compound  case  functional  remark  calculated host band gap change from the same number of free holes alone (jellium countercharge, no dopant atoms) [eV]  absorption-edge blueshift for the pristine host with as many holes and a uniform compensating background [eV]  hole effective mass from the plasma frequency (undoped host in jellium, same p) [m_0]  unscreened ħω_p (undoped host, same hole concentration in jellium) [eV]
InAs (F-43m) with Si on 3.12% of the As sites (5.6×10²⁰ cm⁻³)  periodic array of neutral dopants, at the undoped r2SCAN+rVV10 lattice, no spin-orbit coupling  TASK on r2SCAN geometries  the same calculation in HSE06 missed its lab check  0.012  0.376  0.462  1.29